Calculations on Mo substituting for Re in TiReSi [P31m] (1 in 9) with AM05 yield an electronic DOS in a window of about ±0.4 eV centered on the Fermi energy of 0.348 states/eV per atom.
Calculations on a Va_Ir^0 center (site 1 of 2) in WIr3O8 [Immm] (cell size N_atoms = 24) with TPSS yield an electronic DOS in a window of about ±0.4 eV centered on the Fermi energy of 0.577 states/eV per atom.
Calculations on Mg2Cd2SeTe3 [Pmmm] with AM05 yield an electronic DOS in a window of about ±0.4 eV centered on the Fermi energy of 0.165 states/eV per atom.
With DFT-PBEsol, we obtain for Ir substituting for Pt in FePtPd2Ni4 [P4mm] (1 in 4) an electronic DOS in a window of about ±0.4 eV centered on the Fermi energy of 1.225 states/eV per atom, a near-E_F spin polarization of -37.72 %, a total spin moment m_s of the cell of 25.51 μB and a maximum spin magnetic moment on a single atom of 2.945 μB.
With DFT-PBE, we obtain for Cd substituting for Hg in potarite (PdHg) [P4/mmm] (1 in 16) an electronic DOS in a window of about ±0.4 eV centered on the Fermi energy of 0.293 states/eV per atom.
Calculations on a Va_Pt^0 center (next to 6 Se) in Pt3TeSe5 [Cm] (cell size N_atoms = 27) with r2SCAN+rVV10 yield an electronic DOS in a window of about ±0.4 eV centered on the Fermi energy of 0.282 states/eV per atom.
With DFT (LDA), we obtain for TiMoN2 [P3m1] an electronic DOS in a window of about ±0.4 eV centered on the Fermi energy of 0.502 states/eV per atom.
With revPBE, we obtain for a Va_C^0 center in ordered Hf0.5Zr0.5C [R-3m] (cell size N_atoms = 28) an electronic DOS in a window of about ±0.4 eV centered on the Fermi energy of 0.187 states/eV per atom.
Calculations on an Ag_In^0 center in Ag3In [Cmmm] (biaxial ε_∥ = +0.5% on (110), 32 atoms/cell) with DFT-PBE yield an electronic DOS in a window of about ±0.4 eV centered on the Fermi energy of 0.284 states/eV per atom.
With SCAN, we obtain for Sb substituting for Si (next to 3 C) in GeSi3C3Sn [P3m1] (1 in 12) an electronic DOS in a window of about ±0.4 eV centered on the Fermi energy of 0.159 states/eV per atom.
With DFT-PBEsol, we obtain for a P_Si center (site 6 of 7) in Sn2Ge3Si7 [P3m1] (4.76% P doping) an electronic DOS in a window of about ±0.4 eV centered on the Fermi energy of 0.169 states/eV per atom.
With DFT-PBE, we obtain for EuAlGa3 [I4mm] (remark: doubtful) an electronic DOS in a window of about ±0.4 eV centered on the Fermi energy of 0.648 states/eV per atom and a near-E_F spin polarization of 61.72 %.
With rSCAN, we obtain for a Ta_W center (site 1 of 2) in ordered W0.75Mo0.25Si2 [Cmmm] (substituted fraction x = 1/9) an electronic DOS in a window of about ±0.4 eV centered on the Fermi energy of 0.170 states/eV per atom.
With PW91, we obtain for Pt3SiGe [Cmcm] an electronic DOS in a window of about ±0.4 eV centered on the Fermi energy of 0.365 states/eV per atom.
With DFT-PBEsol, we obtain for a Zr_Ga^0 center in Zr2Ga [I4/mcm] (cell size N_atoms = 24) an electronic DOS in a window of about ±0.4 eV centered on the Fermi energy of 0.915 states/eV per atom.
With DFT (LDA), we obtain for Hf3VN4 [R-3m] an electronic DOS in a window of about ±0.4 eV centered on the Fermi energy of 0.449 states/eV per atom.